| Compound | Symmetry | Case | Method | Result |
|---|---|---|---|---|
| Cs3LiCl4 | Amm2 | - | G0W0 with the Bethe-Salpeter equation (from r2SCAN) | computed Eg^opt (G0W0+BSE) 6.98 eV; lowest zero-momentum exciton energy EX (G0W0/BSE) 6.98 eV; computed exciton binding energy included in the optical gap 1.00 eV |
| RbBi2F7 | No. 35 | - | HSE06 | ΔHf -2.56 eV atom⁻¹ |
| Y2CuIn | No. 225 | - | PBE | ΔHf -0.35 eV atom⁻¹ |
| BaB2Se4 | No. 97 | - | PBE | ΔHf -0.72 eV atom⁻¹ |
| LiThCu2P2 | No. 164 | - | r2SCAN | K0 61 GPa |
| LiFeI4 | No. 112 | - | r2SCAN+U | mean atomic volume 40.9 Å^3/atom |
| CsHgSe | No. 8 | - | HSEsol | computed energy band gap 2.80 eV |
| Cs5GdS4 | No. 23 | - | PBE | maximum atomic magnetic moment μ_max 6.90 μ_B; net magnetization 0.18 T; energy of the lowest non-ferromagnetic order relative to the ferromagnetic state 0.0 meV per magnetic atom |
| Cs3Fe5O12 | No. 6 | - | r2SCAN+U | net magnetization 0.00 μB per atom |
| K2LiCoH6 | No. 225 | - | PBEsol | net magnetization 0.00 μB per atom |
| pseudobrookite-type CoTi2O5 | - | - | r2SCAN+U | maximum atomic magnetic moment μ_max 2.54 μ_B; net magnetization 0.00 T; energy of the lowest non-ferromagnetic order relative to the ferromagnetic state -12 meV per magnetic atom |
| Cs3NiO2(O2)2 | No. 2 | - | r2SCAN+U | maximum atomic magnetic moment μ_max 0.79 μ_B; net magnetization 0.00 T; energy of the lowest non-ferromagnetic order relative to the ferromagnetic state -195 meV per magnetic atom |
| Na2Cu2TeO6 | No. 12 | - | r2SCAN | ΔHf -1.28 eV atom⁻¹ |
| Cs4BaU3O12 | R-3m | - | HSE06 | computed energy band gap 3.75 eV |
| MoPO4 | No. 91 | - | r2SCAN+U | mass per unit volume 4.64 g/cm^3 |
| Rh6Ge2B | No. 189 | - | r2SCAN | computed energy band gap 0.00 eV |
| CdRhO3 | R-3 | - | r2SCAN | mean atomic volume 12.1 Å^3/atom |
| TlAcO3 | Pnma | - | r2SCAN | ΔHf -2.22 eV atom⁻¹ |
| KLa2NbO6 | No. 14 | - | r2SCAN | mean atomic volume 15.5 Å^3/atom |
| LiV4NS4 | No. 166 | - | LDA | mass per unit volume 4.85 g/cm^3; density of states at the Fermi level 0.84 per eV per atom |
| Rb2NaAsF6 | Fm-3m | - | HSE06 | computed energy band gap 5.99 eV |
| MgPt3S4 | No. 223 | spin polarization neglected | r2SCAN | elastic shear modulus 34 GPa; Young's modulus E 93 GPa |
| Tl3MnBr5 | No. 193 | - | r2SCAN+U+rVV10 | ΔHf -1.03 eV atom⁻¹ |
| NiAuAs2 | No. 164 | spin polarization neglected | r2SCAN | mean atomic volume 17.0 Å^3/atom |